First-principles data

[r2SCAN+rVV10] RbK₂BiBr₆ (R3): gap slope with pressure = 58.0 meV/GPa, theoretical gap slope with log volume = -0.77 eV, theoretical least direct gap slope with log volume = -0.64 eV, hydrostatic bulk modulus = 13.2 GPa
[r2SCAN meta-GGA] ScInS₂ (P6₃/mmc): gap slope with pressure = -46.8 meV/GPa, theoretical gap slope with log volume = 2.43 eV, theoretical least direct gap slope with log volume = 2.62 eV, hydrostatic bulk modulus = 51.9 GPa